Calculated properties

| Compound | Space group | System | Functional | Distance from Zn to its nearest atom (in the bulk, charge -2) [Å] | Löwdin charge of Zn (in the bulk, charge -2) [e] |
|---|---|---|---|---|---|
| germanium | Fd-3m | Zn replacing Ge at a full screw dislocation, Burgers vector 1/2⟨110⟩, line along ⟨110⟩, core structure: glide set, reconstructed with a double period, one defect per 16.1 Å of line | r²SCAN | 2.38 | 1.28 |